Computed values

gas-phase dissociation GaCl2(dmae)⁻ (rearranged) → GaCl2 + dmae⁻, dmae: 2-dimethylaminoethoxo by ωB97M-V//ωB97X-D3(BJ) (remark: not checked against measurements) → energy of dissociation at 0 K 3.44 eV
the reaction TaBr5* + AlH3* → AlH3Br* + TaBr4* on Al-terminated Al3Ta(110) by harmonic transition-state theory on optB88-vdW//rev-vdW-DF2 (remark: the same calculation in rev-vdW-DF2 missed its lab check on barriers) → log10 of the forward rate coefficient in s⁻¹ per surface site at 200 °C, for unit coverages of the reactants 3.6, log10 of the forward rate coefficient in s⁻¹ per surface site at 300 °C, for unit coverages of the reactants 5.2, log10 of the forward rate coefficient in s⁻¹ per surface site at 400 °C, for unit coverages of the reactants 6.4, base-10 logarithm of the per-site reverse rate constant in s⁻¹ at 300 °C and unit coverages -4.1
4H-SiC (P63mc), F on C's site next to a vacancy of Si, 4H polytype, charge +2, spin 3/2, on the hexagonal site of Si and the quasi-cubic site of C, about Cs symmetry, nucleus: Si with 4 C at 1.84 to 1.89 Å, 1.84 Å from the atom with the most spin by HSE (remark: a state with opposed spins is lower; not HSE06's ground state; the isotropic part lacks core polarization) → ²⁹Si A-tensor principal component of least magnitude 11.3 MHz, ²⁹Si A-tensor principal component of second-largest magnitude 11.7 MHz, ²⁹Si A-tensor eigenvalue of greatest magnitude 12.4 MHz
Si0.5Ge0.5(100)-(2×1), with one H on each dimer atom, N atom (in C6H18N3Sn; bonded to 2 C and Sn; one of 3 alike) of reacted Sn(NMe2)4 (split into C6H18N3Sn (on Ge) and C2H6N (on Si)), coverage 0.82 per nm² by HSE06 ΔSCF on r2SCAN+rVV10 geometries (remark: not checked against measurements; one random arrangement of the alloy; other products may be lower) → N 1s core-level shift (CLS) referenced to N with 2 C and one Sn as bonded neighbors in the isolated Sn(NMe2)4 molecule -1.12 eV
HfO2 (Pca21), Au_i center by r2SCAN with HSE06 band edges (remark: a lower state may be missing; the carriers may be the host's own; a charge may not be stable; a further charge may be stable) → highest stable charge state 4 e
tetragonal (P42/nmc) HfO2 doped with 12.5 at.% Ti (cation basis), stress-free, one quasi-random Hf28Ti4O64 cell by GGA-PBEsol (remark: not checked against measurements; the tetragonal cell is distorted, and is tetragonal only on average) → shortest lattice parameter of the pseudocubic cell 5.031 angstrom, intermediate pseudocubic lattice constant 5.032 angstrom, longest pseudocubic lattice parameter 5.203 angstrom
reaction Zr(CH3NCH2)(N(CH3)2)* → Zr(N(CH3)2)* + CH3NCH2* on Si-terminated ZrSi2(021) (axes c < a < b) by rev-vdW-DF2 (remark: this method puts whole depositions too far uphill) → ΔE_r (each adsorbed species calculated separately) 0.12 eV
m-ZrO2, (F_i–F_O) defect complex, in its lowest form at each charge by DD-r2SCAN (remark: not checked against measurements) → trap level E_t − E_v (1+/0) 1.09 eV, rate of change with pressure of E_T − E_V for the (+1/0) level -21 meV/GPa, pressure coefficient of the (+1/0) transition level relative to the conduction band, as depth below the CBM 23 meV/GPa